Simulation summary

| formula | space group | system | method | result | experiment |
|---|---|---|---|---|---|
| ordered Sn0.5Si0.5O2 | P2_1/c, No. 14 | biaxially strained by -2.4% in the (001) plane | HSE06@PBE | calculated Eg^dir 4.387 eV | - |
| rock-salt KCl | Fm-3m | - | SevenNet-0 (machine-learned potential) | Voigt–Reuss–Hill shear modulus 6.65 GPa; Young's modulus E in the Hill approximation 17.09 GPa; stiffness matrix element C11 32.38 GPa; stiffness matrix element C12 3.68 GPa; stiffness matrix element C44 3.74 GPa; Poisson's ratio (Hill) 0.285 | shear modulus 9.47 GPa (rock salt, single crystal, 297 K, Hill average of single-crystal elastic constants, resonance), Young's modulus 25 GPa (cubic, 293 K, polycrystalline average calculated from single-crystal elastic data), C11 39.5 GPa (single crystal), C12 7.11 GPa (cubic, single crystal, 298 K), C44 6.2 GPa (rock-salt, single crystal, 293 K), Poisson's ratio 0.278 (rock salt, 295 K, Hill average from single-crystal elastic constants, ultrasonic pulse) |
| α-MnTe | P6_3/mmc, No. 194 | biaxially strained by +2.4% in the (0001) plane | WC | maximum local spin moment 4.109 μ_B | unstrained MnTe (NiAs type, P63/mmc): ordered moment 5 μB (for Mn) |
| As1 Bi2 Cl1 Lu2 | P3m1, No. 156 | pressure: 1 GPa | PBE+D3(BJ) | DOS near EF (about ±0.4 eV) 0.639 states/eV per atom | - |